Calculated properties

| Formula | Case | Theory | Result |
|---|---|---|---|
| intermediate in the aqueous cleavage of the Ge-Ge bond of GeH2(GeH3)-GeH3 (a cluster model of germanium) by NH2O⁻ | 3 further explicit waters, etchant at 1 mol/L, direct path with no adduct; at this point: with the bond broken and a new group on the center | ωB97M-V/SMD//B3LYP-D4 | intrinsic atomic orbital (IAO) charge on the Ge center 0.67 e; IAO partial charge of the leaving germanium atom -0.42 e; Wiberg bond order (WBO) of the new germanium–oxygen bond 0.67 |
| the intermediate in the aqueous cleavage of the Ge-Si bond of GeH2(SiH3)-SiH3 (a cluster model of SiGe) by NH2O⁻ | 3 further explicit waters, etchant at 1 mol/L, direct path with no adduct; at this point: with the bond broken and a new group on the center | ωB97M-V/SMD//B3LYP-D4 | intrinsic atomic orbital (IAO) charge on the Ge center 0.62 e; IAO partial charge of the leaving silicon atom -0.29 e; Wiberg bond order (WBO) of the new germanium–oxygen bond 0.66 |
| the third transition state in the aqueous cleavage of the Ge-H bond of Ge(SiH3)F2-H (a cluster model of SiGe) by OH⁻ | 3 further explicit waters, etchant at 1 mol/L, associative path; at this point: H transfer | ωB97M-V/SMD//B3LYP-D4 | intrinsic atomic orbital (IAO) charge on the Ge center 1.39 e; IAO partial charge of the leaving hydrogen atom -0.47 e |
| second intermediate in the aqueous oxidation of the Ge-Si bond of Ge(SiH3)F2-SiH3 (a cluster model of SiGe) by HO2⁻ | 3 further explicit waters, etchant at 1 mol/L, multistep oxidation; at this point: with the bond broken and nothing in its place | ωB97M-V/SMD//B3LYP-D4 | intrinsic atomic orbital (IAO) charge on the Ge center 0.52 e; IAO partial charge of the leaving silicon atom 1.00 e |